DFT results

1. Ba3Sr4O7 in R-3m: r²SCAN mean atomic volume 18.9 Å3/atom
2. Nd2Rh3Al9 in Cmcm, orthorhombic, gap: HSE06, wavelength: 365, period: 100, width: 30, height: 150: Meep, on PBEsol ER of the wire-grid polarizer (WGP) at 365 nm 35.6 dB, optical transmission through the wire-grid polarizer (WGP) at 365 nm 65 %
3. Sc3SnB in Pm-3m, cubic: r2SCAN+rVV10 bulk elastic modulus 90 GPa
4. K2La2O(BO3)2 in P2_1/c, monoclinic: MPB, on r2SCAN with the gap of HSE06 shortest anomalous-dispersion wavelength λ_min of a waveguide 613 nm
5. CuPdSbS3(0 0 1) surface in P2_12_12_1, orthorhombic: r2SCAN+rVV10 specific surface energy 0.46 J/m^2
6. Ti3WC4 in Pm-3m: r²SCAN mean atomic volume 10.1 Å3/atom
7. Li5AsSe4Br2 in Amm2, orthorhombic: r2SCAN with independent particles and HSE06's gap, at long wavelengths independent-particle birefringence Δn in the long-wavelength limit 0.081, static refractive index in the independent-particle approximation 2.20
8. SrCu(SeO3)2 in C2/c, monoclinic: r2SCAN+U phonon mean free path at 50% cumulative lattice thermal conductivity at room temperature (BTE, r2SCAN+U) 14.4 nm, r2SCAN+U BTE 4ph share of heat-carrying phonon scattering at room temperature 11.5 %
9. Sc3Pd7Si4 in C2/m, monoclinic: Meep, on r2SCAN contrast of the reticle's dense line/space pattern 96.3 %, two-pitch best-focus delta of the mask 6.3 nm
10. Sr2CrNbO6 in P6_3/mmc, hexagonal: r2SCAN+U ρ 5.47 g cm⁻³, signed distance to the hull of all other phases (positive above) 35 meV atom⁻¹
11. cubic magnesium germanide: DD-RSH-CAM with spin-orbit coupling theoretical VBM–CBM gap 0.42 eV; vs observed: band gap 0.55 eV (polycrystal, thermal gap, extrapolated to 0 K)
12. Cu3PS4 in Pmn21: HSE06 theoretical minimum direct energy gap 2.41 eV